Calculated properties

At the SOGGA level, ordered Hf2AlSi1.5Ge0.5 in Cm, No. 8 shows a density of states within about 0.4 eV of the Fermi level of 0.396 states/eV per atom and an energy of mixing from Hf2AlSi2 and Hf2AlGe2 in the Immm structure of 3.254 meV/atom.
According to r²SCAN, HgPb3Se3Te in R3m, No. 160 (remark: without LO-TO splitting) has a top optical phonon of 166 cm⁻¹.
At the HSE06 level, Nb10MnRe in I4/mmm, No. 139 shows a computed band gap of 0.00 eV.
At the HSE06 level, Sn3Te2Se in P-3m1 shows an energy of formation of -0.31 eV per atom.